Computed values

B1 cadmium selenide, uniaxial strain ∥ [001]: +1.5%; WC; computed band gap 0.0 eV; vs measured: unstrained CdSe (α, P63mc): band gap = 1.74 eV (298 K)